DFT results

1. ordered Si0.5Ge0.375Sn0.125 (space group Cm): rev-vdW-DF2 calculated electronic band gap 0.00 eV
2. ordered Sc0.25Al0.75N (space group P-43m): PBE calculated electronic band gap 3.25 eV